Simulation summary

Within PW6B95-D3(BJ)//ωB97X-D3(BJ), the protonolysis channel of the gas-phase TiBr4 + (CH3)2NNH2 reaction leading to Ti(CH3N(CH3)NH)Br3 + HBr (remark: the same calculation in ωB97M-V missed its lab check on activation energies) is found to have an activation enthalpy at 298 K (from separated reactants, singlet path) of 4.0 kJ/mol. cyclo[CH2CH2CH2CH2CH2CH] in the adsorbed state on the silicon-terminated (10-11) facet of the hexagonal polymorph of MoSi2 was studied in RPBE//rev-vdW-DF2 (remark: the same calculation in rev-vdW-DF2 missed its lab check), where its formation energy (against CH4(g) and H2(g)) equals 5.36 eV.